Calculated properties

Compound	Symmetry	System	Functional	Remark	Result
ordered GeSe0.25S0.75	P-1	iodine on the sulfur site, alloy with ordered site occupancy, 2i crystallographic site with 3 adjacent germanium atoms, 2.43 Å away on average	HSE06	-	nearest-neighbour I–Ge distance, charge state +1 2.80 angstrom; off-center distance of the I dopant, charge state +1 0.13 angstrom; nearest-neighbour I–Ge distance, charge state 0 2.83 angstrom; off-center distance of the I dopant, charge state 0 0.14 angstrom
Al3Ir	P63/mmc	freestanding 0.6-nm-diameter nanowire oriented along the [2-1-10] direction, Al6Ir2 per period, 8 atoms in total	PBEsol + non-self-consistent spin-orbit coupling on rescaled r2SCAN geometries	-	DOS at EF 0.327 states/(eV atom)
ordered Mg0.5Zn0.5Se	P-4m2	scandium on the magnesium site, ordered alloy, chemical potentials referenced to the elemental phases	r2SCAN+rVV10 with HSE06 band edges	not checked against measurements	formation energy for EF in the middle of the band gap -0.74 eV; q minimizing the formation energy E_f(q) at EF = Eg/2 above the VBM 1 e
reaction Ru(dmpd)2* → Ru(dmpd)* + dmpd* on Ru(0001) precovered with 1.3 dmpd per nm²	-	1.59 nm² cell, dmpd: 2,4-dimethylpentadienyl	harmonic transition-state theory on RPBE//rev-vdW-DF2	any barrier to entering the layer is left out; the saddle is mainly another motion than the bond's breaking; may be too fast, as any rise to the separated fragments isn't counted	log10 of the probability of reaction per impinging gas molecule at 300 °C, provided the layer does not block it -31.4
fluorinated wurtzite ZnO(0001), with 5.6 bridging F per nm²	-	reacted acetic acid (split into C2H3O2 (on Zn) and H (on F)), adsorbed at a surface density of 0.92 × 10¹⁴ per cm²	r2SCAN on r2SCAN+rVV10 geometries	the slab has an unscreened polarization field; other products may be lower	vacuum level with the adsorbate relative to that of the adsorbate-free surface -0.21 eV
polar o-phase (Pca21) Hf0.5Zr0.5O2(001) with RuAl(110) top and bottom contacts shorted together	-	8 cation planes thick, ordered alloy, CsCl-type RuAl strained to fit the film, abrupt single-domain model, polarization counted from cubic fluorite, with 1/2 O removed for each outermost cation at its top interface, polarized toward the top interface, planes counted from the interface that the polarization points away from	r2SCAN+rVV10	not checked against measurements	local cation–anion polar displacement normal to the interface at cation plane 2 0.28 angstrom; local cation–anion polar displacement normal to the interface at cation plane 3 0.29 angstrom; local cation–anion polar displacement normal to the interface at cation plane 4 0.29 angstrom; local cation–anion polar displacement normal to the interface at cation plane 5 0.30 angstrom; local cation–anion polar displacement normal to the interface at cation plane 6 0.30 angstrom; local cation–anion polar displacement normal to the interface at cation plane 7 0.29 angstrom
gas-phase reaction [Ba(OMe)2]2 → 2 Ba(OMe)2	-	-	a collision-limit estimate on ωB97M-V//PBE0-D3(BJ)	not checked against measurements	log10(k∞,max/s⁻¹) at 200 °C -3.5; log10(k∞,max/s⁻¹) at 300 °C 0.5; log10(k∞,max/s⁻¹) at 400 °C 3.3
β-Si3N4 (0001) surface with NH2 and NH densities of 6.0 and 6.0 nm⁻², respectively	-	reaction N-H* + Cu(acac)2 → N-Cu(acac)* + Hacac (first ligand exchange), 1.50 nm² supercell	r2SCAN+rVV10	the saddle covers only a later part of the step	ZPE(TS) − ZPE(adsorbed state) -0.03 eV; zero-point vibrational energy (ZPVE) correction to the TS energy, relative to the separated reactants -0.03 eV
amorphous ternary oxide containing gallium and zinc in a mole ratio of 2 to 1	-	O atom (bonded to 3 Ga; 2.75 Å from the defect) at interstitial H (charge -1; as H on metal; nearest metals Ga at 1.5 Å, Ga at 2.5 Å, Ga at 2.8 Å, Ga at 3.0 Å and Ga at 3.1 Å)	LAK on r2SCAN geometries	such values missed their lab check; a learned potential made the glass; usually not the lowest form at this charge	¹⁷O quadrupolar coupling constant C_Q 4.53 MHz
surface reaction SiH2I2_ad → SiH2I_ad + I_ad on Si-terminated MoSi2(112) (tetragonal phase) in the presence of 19.4 coadsorbed Mo per nm²	-	supercell area of 1.24 nm²	rev-vdW-DF2	this method missed its lab check on clean surfaces' barriers; the path may rise further; only an estimate, as no saddle converged; a reactant or product has no intact minimum; further bonds break past the saddle	transition-state energy relative to the gas-phase reactant -1.52 eV
rutile tin dioxide	-	vanadium on the tin site, charge 0, spin 1/2, about D2h symmetry, nucleus: Sn with 6 O at 2.06 to 2.08 Å, 3.7 Å from the atom with the most spin, mean of 4 alike	PBEsol on HSE06 geometries	-	local spin population from Voronoi analysis 0.001 electrons
monoclinic HfO2	P21/c	C on O's site next to Ca on Hf's site, charge 0, spin 1, on the O site with 3 Hf at a mean 2.08 Å, about C1 symmetry, nucleus: C with 1 O at 1.33 Å, 3 Hf at 2.34 to 2.75 Å and 1 Ca at 2.42 Å, part of the defect and with the most spin	HSE06	-	principal ¹³C hyperfine coupling constant of smallest magnitude -3.26 MHz; intermediate-magnitude principal value of the ¹³C hyperfine tensor 85.0 MHz; principal ¹³C hyperfine coupling constant of largest magnitude 99.6 MHz; core spin-polarisation contribution to the ¹³C Fermi contact term -69.1 MHz
silanol-terminated SiO2 (α-cristobalite, (101) face) with 4.9 single ≡Si–OH sites per nm²	-	C atom (in C4H9AlO; bonded to 3 H and Al) of the adsorbed product of the step O-AlMe(OiPr)* + H → O-AlMe(OCMe2)* + H2 (earlier: AlMe2(OiPr) monomer binds at O-H and loses Me as CH4), adsorbed at a surface density of 0.61 × 10¹⁴ per cm²	r2SCAN ΔSCF on r2SCAN+rVV10 geometries	not checked against measurements; the product may have lower forms	initial-state part of the C 1s shift (relative to C bonded to 3 H and Al in gaseous AlMe2(OiPr)) -0.04 eV
RuCp2 adsorbed on bare Ta(110)	-	adsorbed as the whole molecule, 0.81 per square nanometre	r2SCAN+rVV10	partly dissociated, with a bond stretched by over 18%	adsorbate-induced work function change -1.24 eV
a-CaMgSi2O6	-	reaction Si-O + HF → Si-F + H-O of one molecule with one Si-O bond, attack on Si with 4 O ligands, at one bond of length 1.6 Å selected for a low TS, leaving O attached to 1 Si and 2 Ca at 94° and 134° relative to the bond	r2SCAN on r2SCAN+rVV10 geometries	the same calculation in r2SCAN+rVV10 missed its lab check on reaction energies; a learned potential made the glass; other bonds change too; the search is unsure in glasses with a metal; the attacked bond doesn't fully break	ΔrE relative to the infinitely separated molecule and glass, negative if exoergic -0.37 eV
amorphous In-Ga-Zn-O (In:Ga:Zn = 10:1:1)	-	O atom (bonded to 3 In and 1 Ga; 3.07 Å from the defect) at interstitial H (charge -1; as H on metal; nearest metals In at 1.8 Å, Zn at 2.7 Å, In at 2.9 Å, In at 3.3 Å and Ga at 3.3 Å)	r2SCAN	not checked against measurements; a learned potential made the glass; the structure isn't a minimum in HSE06; usually not the lowest form at this charge; without the cell's charged background, about 0.2 eV higher per unit of positive charge; with the core hole its sign may differ	initial-state O 1s core-level binding energy shift relative to the O average in the defect-free film 0.08 eV; O 1s binding energy shift without final-state effects, relative to the same atom in the absence of the defect 0.02 eV
bare Au(111) surface	-	ordered monolayer of the amine C8H19N (R-NH2 → RNH2*, R = octyl), areal density 5.49 nm⁻², 2-molecule supercell	rev-vdW-DF2	not checked against measurements; without the herringbone reconstruction	WF of the uncoated surface 5.48 eV
NH2NH on Rh(211) at an initial Cp coverage of 1.7 nm⁻²	-	supercell area of 1.78 nm²	optB88-vdW//rev-vdW-DF2	the same calculation in rev-vdW-DF2 missed its lab check on clean surfaces; the search may have missed a lower arrangement of the layer; the clean surface was searched harder than the layer; the clean surface's cell may differ in width	ΔΔE_ads vs. clean surface (positive = weaker binding) 0.19 eV
O(2×1)/Mo(110) with threefold-hollow adsorption at θ_O = 0.5	-	C atom (in C8H21N2Si; bonded to 2 H, N and C; one of 4 alike) of reacted SiH2(NEt2)2 (split into C8H21N2Si (on O) and H (on Mo)), adsorbed at a surface density of 0.55 × 10¹⁴ per cm²	r2SCAN+rVV10	other products may be lower	shortest C-H bond distance 1.09 angstrom; longest C–H bond 1.10 angstrom; d_C-N 1.47 angstrom; bonded C–C distance 1.52 angstrom; z coordinate relative to the highest non-hydrogen atom of the slab without adsorbate 2.9 angstrom
cubic BAs	F-43m	As on B's site next to a vacancy of B, in its lowest form at each charge	r2SCAN	not checked against measurements	defect relaxation volume for q = 0 13.4 Å^3; (dE_f/dε_∥)_min over orientations, (001) biaxial strain, tension positive, q = 0 -212 meV/%; maximum dE_f/dε over defect orientations for biaxial tensile strain in the (001) plane, charge state 0 -119 meV/%; dE_f/dε for uniaxial stress ∥ [110] (ε > 0 in tension, q = 0, min. over orientations) -129 meV/%; highest slope of formation energy vs. tensile strain among defect orientations, uniaxial stress along [110], charge 0 -25 meV/%
HfZrO4	Pc	N on O's site next to Si on Hf's site, polar orthorhombic phase, Hf and Zr in alternate (001) planes, charge 0, spin 1/2, on the O site with 2 Hf and 1 Zr at a mean 2.11 Å, about C1 symmetry, nucleus: O with 1 Si at 1.98 Å, 2 Zr at 2.15 to 2.31 Å and 1 Hf at 2.18 Å, 2.64 Å from the atom with the most spin	HSE06	this charge is never the stable one	¹⁷O HFC principal value Aii (lowest in magnitude) -4.70 MHz; principal component of A(¹⁷O) with the second-largest magnitude -4.96 MHz; largest-magnitude principal value of the ¹⁷O hyperfine tensor -17.0 MHz; core contribution to the ¹⁷O Fermi contact term 2.92 MHz
a-InGaZnO4 with 6.9 surface OH sites per nm²	-	band of the C-C stretch of CH3 bonded to C (mixed with the rock of CH3 bonded to C; the 2nd highest in wavenumber of 4 such; one mode per cell) at the reacting site before the step O-SiH2(NHtBu)* + H2O → O-SiH2(OH)* + tBuNH2 (earlier: SiH2(NHtBu)2 binds at O-H and loses NHtBu as tBuNH2), 1.2 nm² surface cell	r2SCAN+rVV10	not checked against measurements; one small patch, and a learned potential made the glass	IR intensity per cell with the field normal to the surface 0.1 km/mol
SnSSe over ZrSe2 (S, Sn and Se planes from the bottom up) under AbC AbC-to-AbC BcA sliding	-	stacking listed bottom to top, anions in uppercase, layers strained to a common in-plane lattice constant	LDA	not checked against measurements; rough, as the gap is nearly or fully closed	change in the vacuum-to-vacuum electric potential difference, top minus bottom -17.5 mV; switchable P_2D (half the absolute change in vertical dipole per area) 0.078 pC/m; barrier to interlayer sliding from the AbC AbC stacking order 43.75 meV per unit cell; Eb per area for sliding from AbC AbC stacking order 3.685 meV Å⁻²; barrier to interlayer sliding from the AbC BcA stacking order 4.34 meV per unit cell; ideal interlayer shear strength for sliding from AbC AbC stacking 676 MPa
ZrN	Fm-3m	added Ir atom, having taken the site of one N, which it pushed off	r2SCAN	-	partial charge on iridium from Bader analysis -1.52 e; magnetic moment on the Ir atom 0 μ_B; relaxation volume 27.3 Å^3; shortest Ir-N interatomic distance 1.98 angstrom; shortest Ir-Zr interatomic distance 2.42 angstrom
platinum (Pt)	Fm-3m	phosphorus interstitial, PH3/H2 atmosphere at 1 bar per gas, in the absence of compound formation	r2SCAN	not checked against measurements; run without spin, though r2SCAN would give the crystal moments; beyond the dilute limit, so only a formal value	log₁₀ solubility of P (P/host atomic ratio) at 800 °C -1.6
gaseous PH(NMe2)	-	name: (dimethylamido)hydridophosphorus	binary-encounter-Bethe (BEB) theory on G0W0 levels//ωB97X-D3(BJ)	not checked against measurements	energy of the electron-impact ionisation cross-section maximum 68 eV
the reaction Al(C2H5)(dmap)* → Al(dmap)* + C2H5* on Al/Cu-terminated θ-CuAl2(101)	-	dmap: 1-dimethylamino-2-propoxide	harmonic transition-state theory on RPBE//rev-vdW-DF2	-	lg(k_fwd/s⁻¹) at 200 °C 0.5; lg(k_fwd/s⁻¹) at 300 °C 2.5; lg(k_fwd/s⁻¹) at 400 °C 3.9; log10 of the reverse rate constant in s⁻¹ at 300 °C, per site at unit coverages 2.9
amorphous ternary oxide containing gallium and zinc in a mole ratio of 1 to 1	-	Ga atom (bonded to 4 O; 3.99 Å from the defect) at interstitial H (charge -1; as H on metal; nearest metals Ga at 1.5 Å, Zn at 2.1 Å, Ga at 2.7 Å, Zn at 2.9 Å and Ga at 3.1 Å)	r2SCAN	not checked against measurements; a learned potential made the glass; usually not the lowest form at this charge; includes a lasting rearrangement of the glass; without the cell's charged background, about 0.2 eV higher per unit of positive charge; with the core hole its sign may differ	initial-state Ga 1s core-level binding energy shift relative to the Ga average in the defect-free film 0.18 eV; Ga 1s binding energy shift without final-state effects, relative to the same atom in the absence of the defect -0.21 eV
one H2 molecule + free-standing holey graphene (ten-atom vacancy of two fused rings, 8 rim atoms each decorated with a single H)	-	-	RPBE-D3(0) on r2SCAN+rVV10 geometries	r2SCAN+rVV10 missed its lab check on the few such cases measured	E(physisorbed system) − E(clean surface) − E(free adsorbate) -0.086 eV
TiSi2	Fddd	interstitial I, most stable site, I takes a site of Si and pushes that atom out, I next to 5 Ti and 10 Si, host Si displaced off the lattice sites, I taken from I2 gas	r2SCAN	not checked against measurements; the small cell strains the interstitial, raising its energy	E_sol (no ZPE) 4.83 eV; zero-point-corrected energy of solution ΔE_sol 4.85 eV
the aqueous cleavage of the Ge-O bond of GeH(GeH3)2-OH (a cluster model of germanium) by water	-	3 further explicit waters, in pure water, associative path	ωB97M-V/C-PCM//B3LYP-D4	this method missed its lab check	G_rel of the reactant complex (RC) at 25 °C, with the infinitely separated reactants set to zero 22.8 kJ/mol; G_rel of the intermediate (adduct, 25 °C, separated reactants as reference) 108.8 kJ/mol; Gibbs energy ΔG of the post-reactive complex relative to the reactants at infinite separation (25 °C) 20.5 kJ/mol
F adatom on freestanding monolayer 2H-MoS2 under 4% biaxial tensile strain	-	-	HSE06	a shallow level, mostly set by the cell's size; such values missed their lab check	trap level Et − Ev (1+/0) 0.75 eV; trap depth Ec − Et (1+/0) 0.54 eV; CTL (+1/0) w.r.t. vacuum -5.41 eV